Calculated properties

[rev-vdW-DF2] solid Cu4Ni2(dmae)4(acac)2(OH)2Cl4, molecular solid crystallizing in P21/c, primitive cell containing 2 formula units (remark: the crystal's electronic state is unsure): min. intermol. C-H dist. = 2.67 Å, shortest intermolecular d(H···H) = 2.21 Å